Crystal & Case & Functional & Remark & Wall width 2ξ of a tanh profile [Å] \\
\hline
LiTaO₃ (space group R3c), 180° domain boundary on (101̄0) & the X wall, at +1% biaxial strain across the polar axis & r2SCAN & - & 2.4 \\
tetragonal BaTiO₃ with a 180° domain wall parallel to (100) & at -2.5% biaxial strain across the polar axis & r2SCAN & the same calculation in r2SCAN+rVV10 missed its lab check & 2.2 \\
the 180° domain wall on (11-20) in R3c LiNbO3 & the Y wall, at +1% biaxial strain across the polar axis & PBEsol & - & 2.6 \\
tetragonal KNbO₃ with a 180° domain wall parallel to (100) & at -2% biaxial strain across the polar axis & r2SCAN & the same calculation in r2SCAN+rVV10 missed its lab check & 2.0 \\
tetragonal PbTiO₃ with a 180° domain wall parallel to (110) & held at its room-temperature lattice & r2SCAN & the same calculation in r2SCAN+rVV10 missed its lab check & 2.8 \\